According to DFT-PBEsol, Ag2In2Sn (101) [P4/mbm] (6.1 Å film) has a surface energy of 0.53 J/m2.

At the HSE12s level, NaCNS (010) [Pnma] (10.0 Å film) (remark: doubtful: it includes the strain energy of another functional's geometry) shows a surface energy of 0.14 J/m2.

At the r2SCAN+D3(BJ) level, In2GaAsSb2 (100) [I-4m2] (4.4 Å film) (remark: doubtful: it includes the strain energy of another functional's geometry) shows a surface energy of 0.52 J/m2.

At the PET-OMat-S (machine-learned potential) level, FeAl (001) [Imma] (12.2 Å film) shows a surface energy of 1.57 J/m2.